DFT results

ωB97M-V//ωB97X-D3(BJ) run on the gas-phase dissociative ionization e⁻ + SiMe3(CH2Ph) → SiMe2(CH2Ph) + CH3⁺ + 2 e⁻ (remark: not checked against measurements) finished: thermochemical threshold energy at 0 K = 13.75 eV